According to SCAN+rVV10, LaRhGa3 (I4mm) has a near-Fermi-level density of states (DOS, window half-width ≈ 0.4 eV) of 0.539 states/eV per atom.
At the optB88-vdW level, Al substituting for Ge in SrAuCuGe2 (I-4m2) (1 in 10) shows a near-Fermi-level density of states (DOS, window half-width ≈ 0.4 eV) of 0.340 states/eV per atom.
At the GGA-PBEsol level, Y3Fe7Si2 (C2/m) shows a near-Fermi-level density of states (DOS, window half-width ≈ 0.4 eV) of 0.833 states/eV per atom, a spin polarization near the Fermi level of -26.24 % and a largest local spin magnetic moment μ_spin of 1.904 Bohr magnetons.
At the vdW-DF level, the point defect V_Ag^× (next to 6 Ag and 8 Sc) in Sc6Ag5Cu (Immm) (24-atom host supercell) shows a near-Fermi-level density of states (DOS, window half-width ≈ 0.4 eV) of 1.082 states/eV per atom.
At the HISS level, Ge substituting for In (10-fold site) in BaRh2In9 (P6/mmm) (1 in 18) shows a near-Fermi-level density of states (DOS, window half-width ≈ 0.4 eV) of 0.236 states/eV per atom.
According to HSE, Hf3NbO (R-3m) has a near-Fermi-level density of states (DOS, window half-width ≈ 0.4 eV) of 0.403 states/eV per atom.
At the GGA-PBEsol level, the point defect V_N^× (site 4 of 4) in Zr8CN7 (P4/mmm) (32-atom host supercell) shows a near-Fermi-level density of states (DOS, window half-width ≈ 0.4 eV) of 0.328 states/eV per atom.
At the r2SCAN+D3(BJ) level, Hf6In2N (P-3m1) shows a near-Fermi-level density of states (DOS, window half-width ≈ 0.4 eV) of 0.765 states/eV per atom.